According to DFT-r2SCAN, MnCoGe (space group P63mc) has a V/N of 12.8 A^3/atom.
According to r2SCAN+U+rVV10, Ba$_5$SrNd$_2$Fe$_4$O$_{15}$ (space group Cc, #9) has a V/N of 15.4 A^3/atom.